We ran DFT (r2SCAN) on the neutral F interstitial in Si5C in Cmc2_1, No. 36 (60 atoms per supercell) and found that its largest atomic shift in the host crystal is 0.264 angstrom.